Computed values

trigonal Si2GeSn (11-20) surface [P3m1, #156], 6.2 Å layer with hydrogen surface passivation / LDA / CBM depth below vacuum 3.3 eV
monoclinic Zn2SO (010) surface [Cm, #8], 15.6 Å thick film / GGA-PBE / CBM depth below vacuum 4.3 eV